Crystal & Symmetry & System & Theory & Remark & ²⁷Al principal hyperfine constant A$_{ii}$ (smallest in magnitude) [MHz] & Intermediate-magnitude principal value of the ²⁷Al hyperfine tensor [MHz] & Largest-magnitude principal value of the ²⁷Al hyperfine tensor [MHz] \\
\hline
θ-Al2O3 & C2/m & vacancy of Al, charge -2, spin 1/2, on the Al site with 4 O at a mean 1.77 Å, about Cs symmetry, nucleus: Al with 4 O at 1.75 to 1.77 Å, 4.31 Å from the atom with the most spin, mean of 2 alike & HSE06 hybrid DFT & the isotropic part lacks core polarization & 0.33 & 0.39 & 1.44 \\